Computed values

At the PBEsol level, a neutral vacant Al site (Va_Al) (site 2 of 2) in ordered IrGa0.2Al0.8 [P4/mmm] (40-atom cell, chemical potentials of the pure elements) (remark: doubtful) shows an E_f of 1.9 eV.
According to GAM, Mn3Co4Ga [I4/mmm] has a magnetic moment per atom of 1.9 μ_B/atom.
According to r2SCAN, a Pd-on-Ru substitution (Pd_Ru) in Ru2Co [P-3m1] (substitution level 1/18) (remark: doubtful) has a net magnetic moment of the simulation cell (spin only) of 20.79 μ_B.
At the HSEsol level, SrMgAl4(10-10) surface [P6/mmm] (16.1 Å thick layer) shows a work function of 4.0 eV.
At the r2SCAN level, a neutral vacant C site (Va_C) (site 1 of 2) in Si5C3 [I-42m] (40-site supercell) shows a net magnetic moment of the simulation cell (spin only) of 2 μ_B and a maximum atom-resolved spin moment of 0.094 μ_B.
According to HSEsol, Ba2CaRuFe2O9 [P-3m1] has a magnetic moment per atom of 0.8 μ_B/atom.
At the LDA level, CsInBr3(010) surface [P-1] (22.5 Å thick layer) (remark: doubtful: it includes the strain energy of another functional's geometry) shows a specific surface energy of 0.1 J/m².
According to PBEsol, an I-on-S substitution (I_S) (site 1 of 4) in 8H-zinc sulfide (substitution level 1/32) (remark: doubtful: the moment doesn't fit the electron count, so bands are partly filled on this k-mesh) has a net magnetic moment of the simulation cell (spin only) of 0.557 μ_B and a maximum atom-resolved spin moment of 0.028 μ_B.
At the PBEsol level, the (11-20) surface of Y4Ag2InGa [R-3m] (10.2 Å film) shows a DOS near E_F (about ±0.2 eV) of 0.876 states/eV per atom.
According to LDA+U, the (11-20) surface of SrPuO4 [R-3m] (5.8 Å film) (remark: doubtful: it includes the strain energy of another functional's geometry) has a specific surface energy of 1.0 J/m².
According to r2SCAN, a Sn-on-Mn substitution (Sn_Mn) in manganese phosphorus trisulfide [C2/m] (substitution level 1/6) has a net magnetic moment of the simulation cell (spin only) of 5 μ_B and a maximum atom-resolved spin moment of 4.405 μ_B.
According to HSE06, TiTa2NbC4(100) surface [I-4m2] (8.8 Å thick layer) has a computed band-gap energy of 0.0 eV.
According to r2SCAN, W2PtPd3(110) surface [Pmm2] (6.8 Å thick layer) has a DOS near E_F (about ±0.2 eV) of 0.721 states/eV per atom.
At the PET-MAD-S 1.6 (machine-learned potential) level, ZnSe [P42/mnm] shows an E_form of -0.8 eV/atom. Experiment gives ZnSe (F-43m) a formation enthalpy of -163 kJ/mol, or -0.8447 eV/atom (298 K).
According to rev-vdW-DF2, Pd2Ga2Al(10-10) surface [P-3m1] (11.0 Å thick layer) (remark: doubtful: it includes the strain energy of another functional's geometry) has a specific surface energy of 1.5 J/m².
According to PBEsol, BaBi2O6 [P-31m] has an effective mass of electrons of 0.44 m_0.
According to HSE06+D3, an ultrathin sheet of YBiO2I2 [P4mm] (2-layer-thick film) has a computed band-gap energy of 2.3 eV.
According to r2SCAN+SOC, Si substituting for In (site 1 of 2) in MgIn2HfO6 [R3] (1 in 8) has a ΔE_sub of -0.1 eV.
At the PBEsol level, a (010)-oriented surface of lithium azide (LiN3) [C2/m] (9.9 Å thick layer) shows an ionization potential (IP) of 5.9 eV.
According to BEEF-vdW, neutral antisite Mg on the Ir sublattice (Mg_Ir) in MgIr2In [P4/mmm] (32-atom cell, chemical potentials of the pure elements) (remark: doubtful: it includes the strain energy of another functional's geometry) has an E_f of 0.3 eV.
According to LDA, Ca2MnIr4P3 [P-4m2] (remark: not the ground state) has a DOS near E_F (about ±0.4 eV) of 0.568 states/eV per atom, a spin polarization P close to the Fermi level of -2.37 % and a maximum atom-resolved spin moment of 2.557 μ_B.
According to r2SCAN, IrSbAs(001) surface [P21/c] (8.8 Å thick layer) has a work function of 4.8 eV.
At the r2SCAN+rVV10 level, NiAu4Cu5(110) surface [P4/mmm] (7.9 Å thick layer) shows a work function of 5.0 eV.
At the r2SCAN level, BaSr2TiAl2O9 [P-3m1] shows a ΔH_mix relative to Sr3TiAl2O9 (P-3m1) and Ba3TiAl2O9 (P-3m1) of 8.247 meV atom⁻¹.